Q: What does DFT (r2SCAN) give for FeAu<sub>4</sub> in I4/mmm?
A: The electrons per atom (filled shells, Fe 3d) is 6.6, the band centre from the Fermi level (filled shells, Fe 3d) is -3.33 eV, the electrons per atom (filled shells, Au 5d) is 9.7 and the band centre from the Fermi level (filled shells, Au 5d) is -4.51 eV.

Task: estimate the r2SCAN+rVV10 result for CsRb<sub>4</sub>CuP<sub>2</sub> in P6<sub>3</sub>/mmc.
Answer: electrons per atom (filled shells, Cs 5p) 5.9, band centre from the valence band top (filled shells, Cs 5p) -10.12 eV, electrons per atom (filled shells, Rb 4p) 6.0, band centre from the valence band top (filled shells, Rb 4p) -12.58 eV, electrons per atom (filled shells, Cu 3d) 9.8 and band centre from the valence band top (filled shells, Cu 3d) -2.19 eV

Q: What does r2SCAN+rVV10 give for C<sub>14</sub>H<sub>16</sub>F<sub>5</sub>N<sub>3</sub>O in P-1?
A: The electrons per atom (filled shells, C 2p) is 2.5, the band centre from the valence band top (filled shells, C 2p) is -5.72 eV, the electrons per atom (filled shells, H 1s) is 0.6, the band centre from the valence band top (filled shells, H 1s) is -5.26 eV, the electrons per atom (filled shells, O 2p) is 4.3 and the band centre from the valence band top (filled shells, O 2p) is -4.52 eV.

Q: What does r2SCAN+U give for TlNiAlF<sub>6</sub> in P312?
A: The electrons per atom (filled shells, Al 3p) is 0.5, the band centre from the valence band top (filled shells, Al 3p) is -4.46 eV, the electrons per atom (filled shells, F 2p) is 5.7 and the band centre from the valence band top (filled shells, F 2p) is -3.37 eV.

Q: What does DFT (r2SCAN) give for Cs3GdF6 in I4/m?
A: The electrons per atom (filled shells, Cs 5p) is 5.9, the band centre from the valence band top (filled shells, Cs 5p) is -5.44 eV, the electrons per atom (filled shells, Gd 5d) is 1.0, the band centre from the valence band top (filled shells, Gd 5d) is -1.94 eV, the electrons per atom (filled shells, Gd 4f) is 7.1 and the band centre from the valence band top (filled shells, Gd 4f) is -0.66 eV.

Q: What does DFT (r2SCAN) give for potassium chlorosulfate in Pnma?
A: The electrons per atom (filled shells, K 3p) is 6.0, the band centre from the valence band top (filled shells, K 3p) is -10.80 eV, the electrons per atom (filled shells, S 3p) is 1.4, the band centre from the valence band top (filled shells, S 3p) is -5.76 eV, the electrons per atom (filled shells, Cl 3p) is 5.3 and the band centre from the valence band top (filled shells, Cl 3p) is -1.42 eV.

Q: What does r2SCAN+U give for Cu<sub>3</sub>Mn<sub>4</sub>ThO<sub>12</sub> in Im-3?
A: The electrons per atom (filled shells, Cu 3d) is 9.2, the band centre from the Fermi level (filled shells, Cu 3d) is -4.19 eV, the electrons per atom (filled shells, Mn 3d) is 4.8, the band centre from the Fermi level (filled shells, Mn 3d) is -4.73 eV, the electrons per atom (filled shells, Th 6d) is 1.4 and the band centre from the Fermi level (filled shells, Th 6d) is -4.75 eV.

Q: What does DFT (r2SCAN) give for Au<sub>8</sub>InGa<sub>2</sub> in C2/m?
A: The electrons per atom (filled shells, Au 5d) is 9.7, the band centre from the Fermi level (filled shells, Au 5d) is -4.82 eV, the electrons per atom (filled shells, In 5s) is 1.4, the band centre from the Fermi level (filled shells, In 5s) is -5.88 eV, the electrons per atom (filled shells, In 5p) is 2.3 and the band centre from the Fermi level (filled shells, In 5p) is -3.95 eV.

Task: estimate the DFT (r2SCAN) result for MgZn<sub>2</sub>WO<sub>6</sub> in R3.
Answer: electrons per atom (filled shells, Zn 3d) 9.9, band centre from the valence band top (filled shells, Zn 3d) -4.57 eV, electrons per atom (filled shells, W 5d) 3.0, band centre from the valence band top (filled shells, W 5d) -4.76 eV, electrons per atom (filled shells, O 2p) 5.1 and band centre from the valence band top (filled shells, O 2p) -2.81 eV

Q: What does DFT (r2SCAN) give for Y<sub>2</sub>RhAuC in P4/mmm?
A: The electrons per atom (filled shells, Y 4d) is 2.0, the band centre from the Fermi level (filled shells, Y 4d) is -2.81 eV, the electrons per atom (filled shells, Rh 4d) is 8.0, the band centre from the Fermi level (filled shells, Rh 4d) is -3.13 eV, the electrons per atom (filled shells, Au 5d) is 9.6 and the band centre from the Fermi level (filled shells, Au 5d) is -4.82 eV.

Q: What does DFT (r2SCAN) give for BaNd2ZnO5 in I4/mcm?
A: The electrons per atom (filled shells, Ba 5p) is 5.9, the band centre from the valence band top (filled shells, Ba 5p) is -11.07 eV, the electrons per atom (filled shells, Nd 5d) is 1.3, the band centre from the valence band top (filled shells, Nd 5d) is -2.40 eV, the electrons per atom (filled shells, Zn 3d) is 9.9 and the band centre from the valence band top (filled shells, Zn 3d) is -4.98 eV.

Task: estimate the DFT (r2SCAN) result for Zr12InSn3 in P4/mmm.
Answer: electrons per atom (filled shells, Zr 4d) 3.1, band centre from the Fermi level (filled shells, Zr 4d) -1.59 eV, electrons per atom (filled shells, In 5s) 1.1, band centre from the Fermi level (filled shells, In 5s) -6.41 eV, electrons per atom (filled shells, In 5p) 2.5 and band centre from the Fermi level (filled shells, In 5p) -2.41 eV

Task: estimate the DFT (r2SCAN) result for Ba<sub>2</sub>Pt<sub>4</sub>GaGe<sub>3</sub> in P-4m2.
Answer: electrons per atom (filled shells, Ga 4p) 2.1, band centre from the Fermi level (filled shells, Ga 4p) -3.51 eV, electrons per atom (filled shells, Ge 4s) 1.6, band centre from the Fermi level (filled shells, Ge 4s) -8.72 eV, electrons per atom (filled shells, Ge 4p) 3.0 and band centre from the Fermi level (filled shells, Ge 4p) -3.46 eV

Q: What does DFT (r2SCAN) give for RhPd6Zn5 in Cmmm?
A: The electrons per atom (filled shells, Rh 4d) is 8.6, the band centre from the Fermi level (filled shells, Rh 4d) is -1.76 eV, the electrons per atom (filled shells, Pd 4d) is 9.5, the band centre from the Fermi level (filled shells, Pd 4d) is -3.05 eV, the electrons per atom (filled shells, Zn 3d) is 10 and the band centre from the Fermi level (filled shells, Zn 3d) is -7.25 eV.

Task: estimate the DFT (r2SCAN) result for CeNi<sub>9</sub>Ge<sub>4</sub> in I4/mcm.
Answer: electrons per atom (filled shells, Ce 5d) 2.3, band centre from the Fermi level (filled shells, Ce 5d) -3.03 eV, electrons per atom (filled shells, Ce 4f) 1.2, band centre from the Fermi level (filled shells, Ce 4f) -0.40 eV, electrons per atom (filled shells, Ni 3d) 8.9 and band centre from the Fermi level (filled shells, Ni 3d) -2.06 eV

Q: What does DFT (r2SCAN) give for Ca<sub>3</sub>LaCo<sub>8</sub>P<sub>8</sub> in P4/mmm?
A: The electrons per atom (filled shells, P 3p) is 3.9 and the band centre from the Fermi level (filled shells, P 3p) is -4.73 eV.

Task: estimate the DFT (r2SCAN) result for Sc<sub>4</sub>Ir<sub>2</sub>CuZn in R-3m.
Answer: electrons per atom (filled shells, Sc 3d) 1.9, band centre from the Fermi level (filled shells, Sc 3d) -2.39 eV, electrons per atom (filled shells, Ir 5d) 8.1, band centre from the Fermi level (filled shells, Ir 5d) -2.93 eV, electrons per atom (filled shells, Cu 3d) 9.7 and band centre from the Fermi level (filled shells, Cu 3d) -3.32 eV

Q: What does DFT (r2SCAN) give for Sr<sub>2</sub>GaO<sub>3</sub>Cl in P4/nmm?
A: The electrons per atom (filled shells, Cl 3p) is 5.7 and the band centre from the valence band top (filled shells, Cl 3p) is -2.78 eV.

Task: estimate the DFT (r2SCAN) result for Ca<sub>7</sub>Al<sub>3</sub>N<sub>2</sub> in Cmmm.
Answer: electrons per atom (filled shells, Al 3p) 3.1, band centre from the Fermi level (filled shells, Al 3p) -1.07 eV, electrons per atom (filled shells, N 2p) 4.9 and band centre from the Fermi level (filled shells, N 2p) -1.90 eV

Q: What does r2SCAN+U+rVV10 give for KBaMnCl<sub>5</sub> in C2/c?
A: The electrons per atom (filled shells, K 3p) is 6.0, the band centre from the valence band top (filled shells, K 3p) is -11.69 eV, the electrons per atom (filled shells, Ba 5p) is 6.0, the band centre from the valence band top (filled shells, Ba 5p) is -10.73 eV, the electrons per atom (filled shells, Mn 3d) is 5.2 and the band centre from the valence band top (filled shells, Mn 3d) is -2.25 eV.

Q: What does DFT (r2SCAN) give for CaNi2Ga2B in P4/mmm?
A: The electrons per atom (filled shells, B 2p) is 2.6 and the band centre from the Fermi level (filled shells, B 2p) is -3.87 eV.

Task: estimate the r2SCAN+rVV10 result for gallium(III) sulfide in C2/m.
Answer: electrons per atom (filled shells, Ga 4s) 0.9, band centre from the valence band top (filled shells, Ga 4s) -8.31 eV, electrons per atom (filled shells, Ga 4p) 1.7, electrons per atom (filled shells, S 3p) 4.6 and band centre from the valence band top (filled shells, S 3p) -3.16 eV

Task: estimate the DFT (r2SCAN) result for La3Au2In9 in Immm.
Answer: electrons per atom (filled shells, In 5s) 1.1, band centre from the Fermi level (filled shells, In 5s) -5.89 eV, electrons per atom (filled shells, In 5p) 2.1 and band centre from the Fermi level (filled shells, In 5p) -3.07 eV

Q: What does DFT (r2SCAN) give for KSrB<sub>12</sub> in Fm-3m?
A: The electrons per atom (filled shells, K 3p) is 6.0, the band centre from the Fermi level (filled shells, K 3p) is -12.71 eV, the electrons per atom (filled shells, B 2p) is 2.5 and the band centre from the Fermi level (filled shells, B 2p) is -3.66 eV.

Q: What does r2SCAN+rVV10 give for Rb3Y3HfS8 in R-3m?
A: The electrons per atom (filled shells, Rb 4p) is 6.0, the band centre from the valence band top (filled shells, Rb 4p) is -10.14 eV, the electrons per atom (filled shells, Y 4d) is 1.7, the electrons per atom (filled shells, Hf 5d) is 2.5, the electrons per atom (filled shells, S 3p) is 4.9 and the band centre from the valence band top (filled shells, S 3p) is -1.61 eV.

Task: estimate the DFT (r2SCAN) result for Ni15Cu4Ge in P4/mmm.
Answer: electrons per atom (filled shells, Ni 3d) 8.9, band centre from the Fermi level (filled shells, Ni 3d) -1.98 eV, electrons per atom (filled shells, Cu 3d) 9.7, band centre from the Fermi level (filled shells, Cu 3d) -3.09 eV, electrons per atom (filled shells, Ge 4s) 1.5 and band centre from the Fermi level (filled shells, Ge 4s) -9.99 eV

Q: What does DFT (r2SCAN) give for MgInTiS<sub>4</sub> in Imma?
A: The electrons per atom (filled shells, In 5s) is 0.9, the band centre from the valence band top (filled shells, In 5s) is -7.24 eV, the electrons per atom (filled shells, In 5p) is 1.6, the electrons per atom (filled shells, Ti 3d) is 2.5, the band centre from the valence band top (filled shells, Ti 3d) is -2.53 eV and the electrons per atom (filled shells, S 3p) is 4.9.

Q: What does r2SCAN+rVV10 give for K<sub>2</sub>Mg<sub>3</sub>Br<sub>8</sub> in C2/m?
A: The electrons per atom (filled shells, K 3p) is 6.0, the band centre from the valence band top (filled shells, K 3p) is -11.84 eV, the electrons per atom (filled shells, Br 4p) is 5.7 and the band centre from the valence band top (filled shells, Br 4p) is -1.31 eV.

Task: estimate the DFT (r2SCAN) result for Sc<sub>4</sub>AuPSe<sub>2</sub> in P2/m.
Answer: electrons per atom (filled shells, Sc 3d) 1.9, band centre from the Fermi level (filled shells, Sc 3d) -2.75 eV, electrons per atom (filled shells, Au 5d) 9.6, band centre from the Fermi level (filled shells, Au 5d) -5.45 eV, electrons per atom (filled shells, P 3p) 4.1 and band centre from the Fermi level (filled shells, P 3p) -3.30 eV

Q: What does r2SCAN+rVV10 give for C<sub>6</sub>H<sub>16</sub>Br<sub>6</sub>N<sub>4</sub>O<sub>4</sub>Re in P-1?
A: The electrons per atom (filled shells, C 2p) is 2.4, the band centre from the valence band top (filled shells, C 2p) is -6.02 eV, the electrons per atom (filled shells, O 2p) is 5.0, the band centre from the valence band top (filled shells, O 2p) is -5.18 eV, the electrons per atom (filled shells, Br 4p) is 5.4 and the band centre from the valence band top (filled shells, Br 4p) is -2.06 eV.

Q: What does r2SCAN+rVV10 give for FrBiSe<sub>2</sub> in R-3m?
A: The electrons per atom (filled shells, Bi 6s) is 2.0, the band centre from the valence band top (filled shells, Bi 6s) is -9.72 eV, the electrons per atom (filled shells, Bi 6p) is 2.3, the electrons per atom (filled shells, Se 4p) is 4.8 and the band centre from the valence band top (filled shells, Se 4p) is -1.46 eV.

Q: What does DFT (r2SCAN) give for SrAgAuIn in R3m?
A: The electrons per atom (filled shells, In 5p) is 2.9 and the band centre from the Fermi level (filled shells, In 5p) is -2.46 eV.